Formula & Space group & Case & Functional & Remark & Result \\
\hline
Sc2OsAg & P4/mmm & - & SevenNet-0 (machine-learned potential) & - & elastic constant C44 20.12 GPa; isotropic Poisson ratio (VRH) 0.404; v_L (polycrystal) 3.894 km s⁻¹; polycrystalline shear wave velocity 1.564 km s⁻¹; Debye temperature Θ_D from the average sound velocity 199.4 K \\
CaAg6Ga2 & P4/mmm & - & MACE-MPA-0 (machine-learned potential) & doubtful: it relaxed to a cell whose proportions differ from the given one's by over 8% & elastic constant C44 30.42 GPa; isotropic Poisson ratio (VRH) 0.365; v_L (polycrystal) 3.228 km s⁻¹; polycrystalline shear wave velocity 1.486 km s⁻¹; Debye temperature Θ_D from the average sound velocity 183.7 K \\
Co3Ni4 & R3 & - & PET-OMat-S (machine-learned potential) & - & elastic constant C44 84.70 GPa; isotropic Poisson ratio (VRH) 0.267; v_L (polycrystal) 5.836 km s⁻¹; polycrystalline shear wave velocity 3.291 km s⁻¹; Debye temperature Θ_D from the average sound velocity 493.6 K \\
Fe2InSi & P4/mmm & on the lattice of Fe2AlSi & MACE-MPA-0 (machine-learned potential) & - & elastic constant C44 189.3 GPa; isotropic Poisson ratio (VRH) 0.320; v_L (polycrystal) 7.625 km s⁻¹; polycrystalline shear wave velocity 3.921 km s⁻¹; Debye temperature Θ_D from the average sound velocity 590.5 K \\
LaNi2GeSb & P4/nmm & - & PET-OMat-S (machine-learned potential) & - & elastic constant C44 21.43 GPa; isotropic Poisson ratio (VRH) 0.354; v_L (polycrystal) 4.297 km s⁻¹; polycrystalline shear wave velocity 2.042 km s⁻¹; Debye temperature Θ_D from the average sound velocity 257.3 K \\
CaOsFeP2 & I-4m2 & - & MACE-MPA-0 (machine-learned potential) & - & elastic constant C44 56.40 GPa; isotropic Poisson ratio (VRH) 0.216; v_L (polycrystal) 4.767 km s⁻¹; polycrystalline shear wave velocity 2.868 km s⁻¹; Debye temperature Θ_D from the average sound velocity 377.8 K \\
Hg3Zn3Se5Te & P3m1 & - & SevenNet-0 (machine-learned potential) & - & elastic constant C44 11.28 GPa; isotropic Poisson ratio (VRH) 0.365; v_L (polycrystal) 3.114 km s⁻¹; polycrystalline shear wave velocity 1.436 km s⁻¹; Debye temperature Θ_D from the average sound velocity 158.3 K \\
ZrRuFeSn & F-43m & - & optPBE-vdW & - & elastic constant C44 91.56 GPa; isotropic Poisson ratio (VRH) 0.278; v_L (polycrystal) 5.665 km s⁻¹; polycrystalline shear wave velocity 3.141 km s⁻¹; Debye temperature Θ_D from the average sound velocity 410.9 K \\
Be2CuScTe4 & I-42m & in the unit cell of Be2CuGaTe4 & SevenNet-l3i5 (machine-learned potential) & - & elastic constant C44 22.11 GPa; isotropic Poisson ratio (VRH) 0.378; v_L (polycrystal) 3.919 km s⁻¹; polycrystalline shear wave velocity 1.738 km s⁻¹; Debye temperature Θ_D from the average sound velocity 197.9 K \\
Y2Pt2In & P4/mbm & - & SevenNet-0 (machine-learned potential) & - & elastic constant C44 30.46 GPa; isotropic Poisson ratio (VRH) 0.383; v_L (polycrystal) 3.611 km s⁻¹; polycrystalline shear wave velocity 1.570 km s⁻¹; Debye temperature Θ_D from the average sound velocity 187.1 K \\
TiNi7 & P-6m2 & - & SevenNet-l3i5 (machine-learned potential) & - & elastic constant C44 56.45 GPa; isotropic Poisson ratio (VRH) 0.349; v_L (polycrystal) 5.745 km s⁻¹; polycrystalline shear wave velocity 2.770 km s⁻¹; Debye temperature Θ_D from the average sound velocity 414.8 K \\
Y3RuPb3Ge2 & P-62m & - & PET-MAD-S 1.6 (machine-learned potential) & - & elastic constant C44 32.96 GPa; isotropic Poisson ratio (VRH) 0.344; v_L (polycrystal) 3.550 km s⁻¹; polycrystalline shear wave velocity 1.731 km s⁻¹; Debye temperature Θ_D from the average sound velocity 201.7 K \\
LaZrNbO6 & P-31c & - & SevenNet-l3i5 (machine-learned potential) & - & elastic constant C44 53.65 GPa; isotropic Poisson ratio (VRH) 0.318; v_L (polycrystal) 6.144 km s⁻¹; polycrystalline shear wave velocity 3.176 km s⁻¹; Debye temperature Θ_D from the average sound velocity 431.3 K \\
GaIn3AlN5 & R3m & - & SevenNet-0 (machine-learned potential) & - & elastic constant C44 48.96 GPa; isotropic Poisson ratio (VRH) 0.312; Vickers hardness predicted by an empirical model 9.010 GPa; v_L (polycrystal) 6.012 km s⁻¹; polycrystalline shear wave velocity 3.145 km s⁻¹; Debye temperature Θ_D from the average sound velocity 433.9 K \\
Ga2AsBi & I-42d & - & DFT (PBEsol) & - & elastic constant C44 38.61 GPa; isotropic Poisson ratio (VRH) 0.265; v_L (polycrystal) 3.771 km s⁻¹; polycrystalline shear wave velocity 2.134 km s⁻¹; Debye temperature Θ_D from the average sound velocity 236.2 K \\
TiCu2Ga & Fm-3m & - & GAM & - & elastic constant C44 120.8 GPa; isotropic Poisson ratio (VRH) 0.276 \\
In2GaBP4 & I-42m & in the unit cell of In2GaBAs4 & PET-OMAD-S (machine-learned potential) & - & elastic constant C44 46.12 GPa; isotropic Poisson ratio (VRH) 0.188; v_L (polycrystal) 4.898 km s⁻¹; polycrystalline shear wave velocity 3.035 km s⁻¹; Debye temperature Θ_D from the average sound velocity 352.3 K \\
HfRh4Zn2Si & P4/mmm & - & MACE-MPA-0 (machine-learned potential) & - & elastic constant C44 99.32 GPa; isotropic Poisson ratio (VRH) 0.345; v_L (polycrystal) 5.330 km s⁻¹; polycrystalline shear wave velocity 2.594 km s⁻¹; Debye temperature Θ_D from the average sound velocity 358.0 K \\
KLi2AcBi2 & P-3m1 & - & SevenNet-0 (machine-learned potential) & - & elastic constant C44 10.35 GPa; isotropic Poisson ratio (VRH) 0.285; v_L (polycrystal) 2.527 km s⁻¹; polycrystalline shear wave velocity 1.386 km s⁻¹; Debye temperature Θ_D from the average sound velocity 144.5 K \\
AgCu6In & P-6m2 & - & PET-OMat-S (machine-learned potential) & - & elastic constant C44 27.76 GPa; isotropic Poisson ratio (VRH) 0.415; v_L (polycrystal) 4.026 km s⁻¹; polycrystalline shear wave velocity 1.532 km s⁻¹; Debye temperature Θ_D from the average sound velocity 215.7 K \\
Au2InBi3 & P4/mmm & - & PET-OMAD-S (machine-learned potential) & - & elastic constant C44 15.76 GPa; isotropic Poisson ratio (VRH) 0.440; v_L (polycrystal) 2.462 km s⁻¹; polycrystalline shear wave velocity 0.804 km s⁻¹; Debye temperature Θ_D from the average sound velocity 93.50 K \\
Na3AsSe3 & R3c & - & SevenNet-l3i5 (machine-learned potential) & - & elastic constant C44 7.05 GPa; isotropic Poisson ratio (VRH) 0.332; v_L (polycrystal) 2.685 km s⁻¹; polycrystalline shear wave velocity 1.348 km s⁻¹; Debye temperature Θ_D from the average sound velocity 151.0 K \\
TiGaBr6 & R-3 & - & SevenNet-0 (machine-learned potential) & - & elastic constant C44 13.26 GPa; isotropic Poisson ratio (VRH) 0.184; v_L (polycrystal) 2.731 km s⁻¹; polycrystalline shear wave velocity 1.699 km s⁻¹; Debye temperature Θ_D from the average sound velocity 181.3 K \\
Fe7Al & I4/mmm & - & DFT (PBEsol) & - & elastic constant C44 145.1 GPa; isotropic Poisson ratio (VRH) 0.259; v_L (polycrystal) 6.118 km s⁻¹; polycrystalline shear wave velocity 3.491 km s⁻¹; Debye temperature Θ_D from the average sound velocity 518.4 K \\